LuScO2Br2 (P4mm), -2.4% biaxial strain in the (001) plane / PBE+D3(BJ) / lattice constant a 3.581 Å / lattice constant c 8.442 Å / density 6.316 g/cm³ / mean distance to the nearest neighbour 2.402 Å / shortest distance from Sc to its first shell of neighbours 2.072 Å / longest distance from Sc to its first shell of neighbours 2.072 Å
Mo1 Ta1 (R-3m), +1.5% biaxial strain in the (0001) plane / r2SCAN / lattice constant a 9.302 Å / lattice constant c 5.436 Å / density 13.54 g/cm³ / mean distance to the nearest neighbour 2.718 Å / shortest distance from Ta to its first shell of neighbours 2.718 Å / longest distance from Ta to its first shell of neighbours 2.834 Å